First-principles data

At the DFT-r2SCAN level, a Zn atom (bonded to 3 O; to 4 O without the defect; 1.61 Å from the defect) at an O vacancy with one H 2.3 Å away (charge -1; as H on metal; the missing O was bonded to 1 In and 2 Zn; the metals nearest to the vacant site are Zn at 1.5 Å, Zn at 1.6 Å, In at 1.8 Å, In at 3.0 Å and In at 3.7 Å) in a-InZnO (In:Zn = 5:1) (remark: not checked against measurements; a learned potential made the glass; it may ionize in a larger cell; metals trap two of the electrons, and in HSE06 such forms are almost never as stable as charge +1; without the cell's charged background, about 0.2 eV higher per unit of positive charge; with the core hole its sign may differ) shows an initial-state Zn 1s binding-energy shift (relative to its element's mean in the defect-free film) of 0.68 eV and an initial-state Zn 1s binding-energy shift (relative to the same atom without the defect) of 1.11 eV.

According to DFT-r2SCAN, a Zn atom (bonded to 4 O; 3.43 Å from the defect) at an O vacancy (charge 0; the missing O was bonded to 1 Ga and 3 Zn; nearest metals Zn at 1.4 Å, Zn at 1.8 Å, Zn at 1.9 Å, Ga at 3.0 Å and Zn at 3.4 Å) in a-GaZnO (Ga:Zn = 1:5) (remark: not checked against measurements; a learned potential made the glass; includes a lasting rearrangement of the glass; with the core hole its sign may differ) has an initial-state Zn 1s binding-energy shift (relative to its element's mean in the defect-free film) of -0.39 eV and an initial-state Zn 1s binding-energy shift (relative to the same atom without the defect) of -0.23 eV.

According to DFT-r2SCAN, a Zn atom (bonded to 4 O; 2.76 Å from the defect) at interstitial H (charge -1; as a hydroxyl; nearest metals Ga at 2.5 Å, In at 2.6 Å, In at 2.7 Å, Zn at 2.8 Å and In at 2.8 Å) in amorphous In-Ga-Zn oxide (In:Ga:Zn = 3:1:1) (remark: not checked against measurements; a learned potential made the glass; it may ionize in a larger cell; metals trap two of the electrons, and in HSE06 such forms are almost never as stable as charge +1; without the cell's charged background, about 0.2 eV higher per unit of positive charge; with the core hole its sign may differ) has an initial-state Zn 1s binding-energy shift (relative to its element's mean in the defect-free film) of 0.78 eV and an initial-state Zn 1s binding-energy shift (relative to the same atom without the defect) of 0.35 eV.

At the DFT-r2SCAN level, a Zn atom (bonded to 4 O; 3.97 Å from the defect) at an O vacancy holding one H (charge +1; as H on metal; the missing O was bonded to 2 Ga and 1 Zn; nearest metals Zn at 1.9 Å, Ga at 2.0 Å, Ga at 2.4 Å, Zn at 3.2 Å and Ga at 3.3 Å) in amorphous Ga-Zn oxide (Ga:Zn = 1:2) (remark: not checked against measurements; a learned potential made the glass; without the cell's charged background, about 0.2 eV higher per unit of positive charge; with the core hole its sign may differ) shows an initial-state Zn 1s binding-energy shift (relative to its element's mean in the defect-free film) of -0.02 eV and an initial-state Zn 1s binding-energy shift (relative to the same atom without the defect) of -0.04 eV.